Computed values

At the Stillinger-Weber (force field) level, Cd1 Hg3 S1 Se1 Te2 [Cm] shows a V/N of 29.9 A^3/atom.
At the optB88-vdW level, Al3 Ga1 Hf2 [R3̄m] shows a density of states within about 0.2 eV of the Fermi energy of 0.350 states/eV per atom.